MgGa14Sn (space group #38) by r²SCAN => volume 19 Å³/atom